formula	case	functional	remark	result
amorphous oxide with a metal composition of In:Ga:Zn = 1:3:2	Zn atom (neighbours O at 1.88, 1.95, 1.96 and 2.27 Å; nearest metal Ga at 2.94 Å; 4.4 Å from the defect) at an O vacancy (charge +1; the missing O was bonded to 3 Ga; nearest metals Ga at 1.7 Å, Ga at 1.9 Å, Ga at 2.2 Å, Ga at 3.4 Å and Ga at 3.5 Å)	LAK on r2SCAN geometries	not checked against measurements; a learned potential made the glass; the isotropic part lacks core polarization; this form is never the stable one in HSE06	isotropic ⁶⁷Zn hyperfine coupling 5.9 MHz; principal ⁶⁷Zn hyperfine value (smallest in size) 5.0 MHz; principal ⁶⁷Zn hyperfine value (middle in size) 5.8 MHz; principal ⁶⁷Zn hyperfine value (largest in size) 6.9 MHz
α-cristobalite SiO2(101) with 4.9 single silanols per nm²	reaction O-Si(SiCl3)Cl2* + NH3 → O-Si(SiCl3)Cl(NH2)* + HCl (co-reactant's ligand exchange; following O-H* + Si2Cl6 → O-Si(SiCl3)Cl2* + HCl; the grafted Si is bonded to one O of the surface; SiCl3 = trichlorosilyl), 1.63 nm² cell	r2SCAN+rVV10	-	zero-point correction to the adsorption energy before reaction 0.18 eV; zero-point correction to the reaction energy (from the separated reactants to the separated products) -0.04 eV
freestanding Hf0.5Zr0.5O2 membrane with (100) faces and 6 cation layers, derived from the monoclinic P21/c polymorph	strained -3% along both in-plane axes, Hf and Zr on alternating atomic planes, nothing adsorbed	r2SCAN+rVV10	not checked against measurements; the k-mesh can miss a band edge	electron affinity (from the bulk band edge, mean of both faces) 3.17 eV
SiCl2CH3(a) → SiClCH3(a) + Cl(a) on the Mo(110) facet	-	r2SCAN+rVV10//rev-vdW-DF2	not checked against measurements	reaction energy (each species adsorbed separately) -0.59 eV